Calculated properties

Q: What does DFT-r2SCAN give for an O atom (bonded to 2 Ga and 1 Zn; 1.77 Å from the defect) at interstitial H (charge -1; as a hydroxyl; nearest metals Zn at 2.4 Å, Ga at 2.6 Å, Zn at 2.6 Å, Ga at 2.6 Å and Zn at 3.0 Å) in amorphous Ga-Zn oxide (Ga:Zn = 1:2) (remark: such values missed their lab check; a learned potential made the glass; metals trap two of the electrons, and in HSE06 such forms are almost never as stable as charge +1)?
A: The ¹⁷O NMR quadrupolar coupling parameter C_Q is 4.26 MHz and the quadrupolar asymmetry is 0.85.

Q: What does DFT-HSE06 give for As on Si's site near the interface of pseudomorphic Si0.75Ge0.25 on Si(001) (2.0 Å from interface 1 into the Si, bonded to 4 Si atoms) (remark: one site in one model; shallow levels aren't counted)?
A: The stable charge state q for EF anywhere in the Si0.75Ge0.25 band gap is 1 e.

Task: estimate the ωB97M-V//ωB97X-D3(BJ) result for the gas-phase ion-pair formation e⁻ + Si(NMe2)3(OMe) → Si(NMe2)2(OMe)⁻ + NMe2⁺ (rearranged) + e⁻ (remark: not checked against measurements).
Answer: thermodynamic threshold energy at 0 K 8.94 eV

Q: What does rev-vdW-DF2 give for H2 adsorbed on bare TiN(111), ending in Ti (coverage 1.08 per nm², reacted: split into 2 × H (on Ti), 1 H-H bond opened) (remark: the same calculation in r2SCAN+rVV10 missed its lab check; other products may be lower)?
A: The reactive adsorption energy E_ads vs. gas-phase adsorbate (more negative = stronger binding) is -2.68 eV.

Task: estimate the rev-vdW-DF2 result for the reaction Co(CH2CHCH2)(CO)3* → Co(CH2CHCH)(CO)3* + H* on Co/Si-terminated CoSi(100) precovered with 6.4 Cl per nm² (1.56 nm² cell) (remark: the barrier may be too high, as the path starts above the reactants' lowest state; the surface itself rearranges; the layer rearranges into a higher form than its reference, and a lower one may exist).
Answer: r(C···H) of the scissile bond in the transition structure 1.43 Å, ν‡ (magnitude of the imaginary frequency, fixed slab) 392 cm-1, Q_ads^TS (Bader, net) -0.32 e and ZPVE correction to the forward barrier height -0.15 eV

Task: estimate the r²SCAN+rVV10//rev-vdW-DF2 result for the Si3H8* → SiH3SiHSiH3* + H* step on IrSi(011) with Si termination, axes b < a < c, and 5.1 F per nm² preadsorbed (surface cell area 1.57 nm²) (remark: the same calculation in rev-vdW-DF2 missed its lab check on clean surfaces' barriers; the saddle is mainly another motion than the bond's breaking; the clean surface's value is doubtful).
Answer: transition-state energy relative to that on the clean surface, both referenced to the gas phase -0.27 eV

Task: estimate the ωB97M-V/C-PCM//B3LYP-D4 result for the aqueous cleavage of the Si-Sb bond of SiH2(OH)-SbH2 (a cluster model of antimony-doped silicon) by HF with H3O⁺ (3 more waters included explicitly, 1 mol dm⁻³ etchant with its components already associated, proceeds associatively) (remark: this method missed its lab check; the change with temperature is unreliable).
Answer: base-10 logarithm of the per-bond Eyring rate in s⁻¹ at 80 °C and a pre-associated etchant concentration of 1 mol L⁻¹ -1.3

Q: What does r²SCAN+rVV10 give for SrO-terminated tetragonal SrTiO3(001), initially clean, with 2.5 HBr nm⁻² adsorbed (1.21 nm² surface cell)?
A: The no. of broken back bonds (whole cell) is 0.

Q: What does optB88-vdW//rev-vdW-DF2 give for the reaction Sc(Me-amd)Cp2* → Sc(Me-amd)(Cp)* + (Cp)* on Al/Sc-terminated Al3Sc(111) precovered with 10.3 Sc per nm² (2.03 nm² cell, Me-amd: N,N'-dimethylacetamidinate) (remark: the same calculation in rev-vdW-DF2 missed its lab check on clean surfaces' barriers; the path may rise further; only an estimate, as no saddle converged)?
A: The apparent activation energy relative to the gas-phase reactant is -4.18 eV.

Task: estimate the rev-vdW-DF2 result for a single germanium adatom on a bare RuAl(110) surface.
Answer: shortest adatom–Ru bond length at the global-minimum site 2.39 Å, vertical distance above the outermost atom of the clean surface, at the minimum-energy site 1.85 Å, Bader charge at the preferred adsorption site 0.07 e and magnitude of the Hirshfeld atomic spin population N↑ − N↓ of the adatom at the minimum-energy site 0.00 μ_B

Q: What does DFT-r2SCAN give for GaSb (F-43m) with Si on 6.25% of the Sb sites (1.1×10²¹ cm⁻³) (periodic array of neutral dopants, at the undoped r2SCAN+rVV10 lattice, no spin-orbit coupling) (remark: not checked against measurements)?
A: The Fermi level penetration into the valence band (rigid bands of the pure host, same hole density) is 0.388 eV and the rigid-band density of states at the Fermi level of the undoped host at the same hole concentration is 4.8e+21 per eV per cm³.

Q: What does r²SCAN+rVV10 on rev-vdW-DF2 geometries give for an ordered monolayer of the alcohol C8H18O (R-OH → RO* + H*, R = octyl, H* on a surface anion) on pristine (110) surface of rutile TiO2 (Γ = 5.23 molecules nm⁻², 2/cell) (remark: not checked against measurements; sensitive to the slab's thickness; protons moved, so the layer isn't quite the equation's product)?
A: The reaction energy per molecule relative to the uncoated surface and gas-phase molecules (negative = favorable) is -1.56 eV.

Task: estimate the RPBE//r²SCAN+rVV10 result for the reaction O-H* + (O)2Zr(NEtMe)2* → (O)3Zr(NEtMe)* + HNEtMe (later ligand exchange; following O-H* + Zr(NEtMe)4 → O-Zr(NEtMe)3* + HNEtMe and then O-H* + O-Zr(NEtMe)3* → (O)2Zr(NEtMe)2* + HNEtMe; the grafted Zr is bonded to two O of the surface) on amorphous SiO2 with 4.1 OH per nm² (1.45 nm² cell) (remark: not checked against measurements; may be largely strain; one patch of a glass that a learned potential made).
Answer: energy of reaction including desorption of the gaseous product -0.29 eV, reaction energy excluding product desorption -0.34 eV and energy cost of releasing the product molecule from the surface into the gas phase 0.05 eV

Q: What does r²SCAN on HSE06 geometries give for Co substituting for La in A-lanthanum sesquioxide (charge -2, spin 1, about C1 symmetry, nucleus: La with 7 O at 2.38 to 2.76 Å, 4.78 Å from the atom with the most spin) (remark: hardly checked against measurements for such a metal; the isotropic part lacks core polarization)?
A: The isotropic hyperfine constant a_iso of ¹³⁹La is 6.28 MHz and the b(¹³⁹La) (A∥ = a_iso + 2b) is 0.85 MHz.

Task: estimate the r²SCAN+rVV10 result for tetragonal (P42/nmc) HfO2 with Tb on 6.25% of the cation sites and compensating vacancies on 1.56% of the O sites (stress-free, one quasi-random Hf30Tb2O63 cell).
Answer: effective coordination number of terbium 7.8, mean bond length at Tb sites 2.332 Å, effective coordination number of hafnium 6.7, mean bond length at Hf sites 2.141 Å, effective coordination number of oxygen 3.4 and mean bond length at O sites 2.151 Å

Q: What does optB88-vdW//rev-vdW-DF2 give for cleavage of RuF5* into RuF4* and F* on CsCl-structured RuSi(110) with Ru/Si termination and 10.3 preadsorbed F per nm² (surface cell area 0.97 nm²) (remark: the same calculation in rev-vdW-DF2 missed its lab check on clean surfaces' barriers; the surface itself rearranges; the layer rearranges into a lower form than its reference; an adsorbed state may be short-lived; the layer has a lower arrangement that the search missed; counts from the reactant's rearranged layer; the top may be too high, as its layer is in a higher form than the reactant's; the search may have missed a lower arrangement of the layer; may include a further rebuilding of the surface; the layer is metastable; no saddle was found on the path)?
A: The activation energy along the proposed path, from the adsorbed reactant is 0.44 eV.

Q: What does DFT-r2SCAN give for an O vacancy near the interface of HfO2 on Ge(001) (0.4 Å into the amorphous HfO2 from interface 1, the upper (001) face of Ge against HfO2, at a site bonded to 2 Ge + 1 Hf) (remark: one site in one model; includes a wider rearrangement of the stack; the same calculation in HSE06 missed its lab check)?
A: The Hubbard U of the defect level, U_eff, with q = -1 as the middle charge state is -0.42 eV.

Q: What does r²SCAN+rVV10 give for Na on Ge's site in Ge4SeS3 (P-1) (an ordered alloy, on the 2i site with 3 S neighbours at a mean 2.44 Å)?
A: The sodium Bader net charge at a total defect charge of -1 is 0.86 e.

Q: What does DFT-HSE06 give for Ir substituting for Al in w-aluminium nitride (total magnetic moment 3 μB for q = -1 and 2 μB for q = -2) (remark: the carrier changes its orbital on the way; from an extrapolated curve; such barriers missed their lab check, and real ones can be far lower)?
A: The classical activation energy for electron capture at charge -1, from the CC diagram is 0.02 eV.

Q: What does RPBE give for Cl transport along the symmetric Σ13 (510)[001] tilt grain boundary in bcc Mo (remark: the same calculation in r2SCAN missed its lab check)?
A: The activation energy for diffusion along [001] (including any defect formation energy) is 1.26 eV.

Q: What does r²SCAN with HSE06 band edges give for the Co interstitial in rhombohedral barium metatitanate (remark: a lower state may be missing; less sure for a partly filled d or f shell; the host's gap is unsure)?
A: The (+3/+4) charge transition level above the VBM is 0.78 eV, the (+3/+4) charge transition level below the CBM is 3.18 eV, the (+2/+3) charge transition level above the VBM is 1.88 eV, the (+2/+3) charge transition level below the CBM is 2.08 eV, the (+1/+2) charge transition level above the VBM is 2.89 eV and the (+1/+2) charge transition level below the CBM is 1.07 eV.

Task: estimate the RPBE result for a single Mo adatom on bare C54-TiSi2(001) (remark: the same calculation in r2SCAN+rVV10 missed its lab check on metal adatoms; the adatom is metastable, as it's lower once it enters or rearranges the surface; the thin slab distorts; the surface is metastable, as it has a lower form).
Answer: energy of adsorption from the free atom (negative for stable adsorption) -3.805 eV

Task: estimate the LAK on r²SCAN geometries result for an O atom (bonded to 1 In and 2 Ga; 3.38 Å from the defect) at an O vacancy (charge +2; the missing O was bonded to 2 Ga; nearest metals Ga at 1.6 Å, Ga at 2.7 Å, Zn at 2.8 Å, Ga at 3.1 Å and In at 3.5 Å) in non-crystalline In–Ga–Zn oxide with [In]:[Ga]:[Zn] = 1:3:2 (remark: such values missed their lab check; a learned potential made the glass; includes a lasting rearrangement of the glass).
Answer: ¹⁷O NMR quadrupolar coupling parameter C_Q 5.13 MHz

Q: What does rev-vdW-DF2 give for the reaction Pt(Cp)* → Pt* + (Cp)* on Pt(111) (remark: this method puts whole depositions too far uphill)?
A: The reaction energy for separately adsorbed reactants and products is 0.04 eV.